Computed values

Ca2Ni4AgSb3 (space group P-4m2) by vdW-DF3-opt1 -> density of states within about 0.2 eV of the Fermi level 0.535 states/eV per atom